DFT results

At the DFT-r2SCAN level, a Ga vacancy with added 2 H near the interface of Al2SiO5 on GaN(0001) (3.5 Å into the GaN from interface 1, the Ga face, (0001), of GaN against Al2SiO5) (remark: one site in one model; the defect moves or rebonds away from this site; includes a wider rearrangement of the stack; not checked against measurements) shows a binding energy (positive if bound) relative to 2 separate atoms of interstitial H 5.1 Å into the GaN (Fermi level at mid-gap of GaN) of 6.76 eV.